Computed values

alpha-Si3N4 (P31c), Ir on Si's site, on the 6c site with 4 N neighbours at a mean 1.74 Å by DFT-r2SCAN => d<sub>NN</sub>(Ir–N) at q = -5 2.02 Å, off-center displacement of Ir (charge state -5) 0.89 Å